DFT results

HSE06 ΔSCF on r2SCAN+rVV10 geometries predicts that a surface Hf atom (bonded to 6 O, and to O of the adsorbate; 1.1 Å below the adsorbate-free surface's top heavy atom) beside intact adsorbed RuO4 on hydroxylated monoclinic HfO₂(001) surface (7.6 bridging OH/nm²) (0.95 nm⁻² coverage) (remark: its lab check passed, but had no case like this; its calibration, in a metal, may not carry over; less sure for a transition metal in a compound) has an EB(Hf 4f7/2) (adsorbate-free surface E_vac = 0, calibrated to one experimental line) of 21.53 eV.